DFT results

When WB4 in Immm is calculated with LDA (remark: doubtful: it includes the strain energy of another functional's geometry), the E_form is -0.15 eV atom⁻¹.
When alpha-cristobalite GeO2 is calculated with GLLB-SC, the orientationally averaged effective hole mass (harmonic average) is 3.207 m_0.
We ran PBEsol+DMFT on A15 Mo3Si in Pm-3n and found that its largest long-lived d-shell local moment in the paramagnetic state is 0.042 Bohr magnetons, its largest instantaneous d-shell magnetic moment is 1.738 Bohr magnetons and its effective mass enhancement is 1.093.
We ran HSE06 on Ca2Eu2As2O in I4/mmm (1:1 superlattice) and found that its max. atomic spin moment ms is 6.916 Bohr magnetons.
When BaSrCu2Ge4 in C2/m (2:2 superlattice) is calculated with PBEsol, the density of states N(E) averaged over approximately EF ± 0.4 eV is 0.391 states/eV per atom.
When TaNbAu6Zn4 in P4/mmm (1:1 superlattice) is calculated with LDA, the density of states N(E) averaged over approximately EF ± 0.4 eV is 0.418 states/eV per atom.
We ran WC on ordered Zr0.5Ti0.5Si in Pmn21 and found that its density of states N(E) averaged over approximately EF ± 0.4 eV is 0.383 states/eV per atom.
When Eu4As2O in I4/mmm is calculated with PBEsol+SOC, the density of states N(E) averaged over approximately EF ± 0.4 eV is 2.196 states/eV per atom, the max. atomic spin moment ms is 6.607 Bohr magnetons and the maximum absolute site-resolved orbital moment m_orb is 0.301 Bohr magnetons.